Calculated properties

In at a Σ = 11 (113)[1-10] symmetric tilt GB in body-centred cubic Mo, 1 solute atom per 0.99 nm² by DFT-r2SCAN (remark: not checked against measurements) → ΔE_seg,FS from substitutional bulk Mo, solute in as-cleaved position, negative if bound -2.41 eV